Hf₅N₄(100) slab (I4/m), 10.6 Å thick film
functional: HSE06 hybrid DFT
work function: 2.74 eV

ordered SrPd₂P₁.₅Sb₀.₅ (P4̄m2), neutral interstitial Sb (Sbᵢ), 30 atoms per supercell
functional: vdW-DF2
D(E) averaged from about 0.4 eV below to about 0.4 eV above E_F: 0.374 states/eV per atom

In₈P₂SnAs₅ (P2), close dopant pair
functional: DFT (PBEsol)
remark: doubtful
energy change ΔE on forming the pair from isolated defects: -0.274 eV

Ti₄CN₃ (P2/c)
functional: optB88-vdW
D(E) averaged from about 0.4 eV below to about 0.4 eV above E_F: 0.358 states/eV per atom

Co3Pt5 (P4/mmm), (110) surface, 7.6 Å film
functional: r2SCAN meta-GGA
work function: 5.20 eV

Sc₄PSe₂S (P2/m), neutral Se monovacancy (VSe) (site 2 of 2), relative to the pure elements, supercell of 32 atoms
functional: DFT (PBEsol)
E_f: 3.66 eV

L21 ErAu₂In
functional: HSE06 hybrid DFT
theoretical band-gap energy: 0.00 eV

L12 Fe₃Pt (Pm3̄m), Pd-on-Pt substitution (PdPt), 1 out of 8
functional: HSE06 hybrid DFT
remark: doubtful: it includes the strain energy of another functional's geometry
substitutional energy: -0.48 eV